First-principles data

Ta2ZrAsP2 (Amm2)
functional: GGA-PBEsol
minimum optical phonon frequency ω_min at the Γ point (imaginary modes negative): 112.1 cm-1
total EPC strength λ: 0.494
electronic MFP λe (T = 300 K): 3.003 nm

tetragonal Ru1 Si1 V1 (I4mm)
functional: r²SCAN
formation energy from the elements: -0.5 eV per atom